Simulation summary

gas-phase protolysis MoH2(EtCp)2 + CH3OH → MoH(CH3O)(EtCp)2 + H2 / ωB97X-D3(BJ) / Mo-O distance (new bond in the first product) 2.03 Å / Mo-O Mayer bond order (new bond in the first product) 0.72 / Hirshfeld charge on the Mo in the first product 0.48 e / H-H distance (new bond in the second product) 0.76 Å / H-H Mayer bond order (new bond in the second product) 1.00